We ran DFT-LDA on a (110)-oriented YMnAu4 surface (P4/mmm) (film 10.0 angstroms in thickness) and found that its WF is 4.1 eV.
When a (10-10) film of MgNi2In (approximately 11 Å thick, indexed in the ordered unit cell, with Al on the outermost In sites) is calculated with r2SCAN meta-GGA, the WF is 4.4 eV.
We ran r2SCAN meta-GGA on the (100) surface of GdPd2Si (Pnma) (11.0 Å film) and found that its WF is 4.4 eV.
We ran r2SCAN meta-GGA on the (010) surface of Sr2CaAu (Pnma) (5.2 Å film) and found that its WF is 2.4 eV.
When the (100) surface of Ti2C (Pnma) (19.8 Å film) is calculated with BEEF-vdW, the WF is 2.9 eV.
We ran DFT (PBEsol) on a (110)-oriented Nb3Ru4Al surface (P4/mmm) (film 6.5 angstroms in thickness) and found that its WF is 4.6 eV.
We ran r2SCAN meta-GGA on the (110) surface of AgCu5 (Amm2) (4.4 Å film) and found that its WF is 4.3 eV.
We ran DFT (PBEsol) on a (010) film of LaNi2Zn5 (approximately 7 Å thick, indexed in the ordered unit cell, with Cd on the outermost Zn sites) and found that its WF is 3.8 eV.
When a (110)-oriented La2AsTe surface (P4/mmm) (film 9.4 angstroms in thickness) is calculated with r2SCAN meta-GGA (remark: doubtful), the WF is 2.9 eV.
When the (110) surface of Zr2PdGa (P4/mmm) (10.7 Å film) is calculated with r2SCAN meta-GGA, the WF is 3.8 eV.
We ran HSE06 hybrid DFT on a (10-11)-oriented Ba2CuZn surface (P63/mmc) (film 11.2 angstroms in thickness) and found that its WF is 2.2 eV.
When a (100)-oriented Mn4Co3Ni surface (I4/mmm) (film 6.0 angstroms in thickness) is calculated with HSE06 hybrid DFT, the WF is 4.1 eV.
We ran HSE06 hybrid DFT on a (101)-oriented TiCuSn4 surface (P4/mcc) (film 6.3 angstroms in thickness) and found that its WF is 4.0 eV.
When the (11-20) surface of Ti4Ru (R-3m) (8.8 Å film) is calculated with DFT (PBEsol), the WF is 4.4 eV.
We ran HSE06 hybrid DFT on a (11-20)-oriented MgHf2C surface (R-3m) (film 8.1 angstroms in thickness) and found that its WF is 3.4 eV.
When a sheet of Ti2Te2P (R-3m) (3 layers thick) is calculated with r2SCAN+D3(BJ), the WF is 5.0 eV.